* BaCaMgP2 (barium calcium magnesium phosphide) (Cmc2_1, No. 36): r²SCAN+rVV10 energy spacing of the two uppermost valence bands 0.21 eV
* NdZnSbO (P4/nmm, No. 129): DFT-r2SCAN energy spacing of the two uppermost valence bands 0.00 eV